DFT results

Cu2GeTe3 (space group Imm2)
functional: SG4
volume: 26.1 Å³ per atom

barium aluminum bismuth oxide Ba₂AlBiO₆ (space group Fm3̄m)
functional: HSE06
volume: 13.3 Å³ per atom

BaCu2As2 (space group P4/nmm)
functional: OFR2
volume: 19.4 Å³ per atom

barium nickel phosphide BaNi₂P₂ (space group I4/mmm)
functional: AM05
volume: 17.7 Å³ per atom